DFT results

| Formula | Symmetry | System | Functional | Remark | Result |
|---|---|---|---|---|---|
| Cd4S2SeTe | Pmm2, orthorhombic | - | rev-vdW-DF2 | - | DOS near EF (about ±0.2 eV) 0.162 states/eV per atom |
| Ru2NiSi6 | P-3m1, trigonal | - | DFT (PBE) | - | DOS near EF (about ±0.2 eV) 0.416 states/eV per atom |
| ScAuSi | P-6m2, hexagonal | (0001)-plane biaxial strain: -1.5%, cell clamped out of plane | r2SCAN meta-GGA | doubtful: the average over energy may be far from the value at the Fermi level itself, and can even change the other way | DOS near EF (about ±0.2 eV) 0.233 states/eV per atom |
| WFe2Al | Fm-3m | - | DFT (PBEsol) | not the ground state | DOS near EF (about ±0.2 eV) 0.787 states/eV per atom; Fermi velocity averaged over the Fermi surface 1.902 10⁵ m/s; spin polarisation of the electronic states near the Fermi level 86.88 %; largest atomic spin magnetic moment 0.504 μ_B |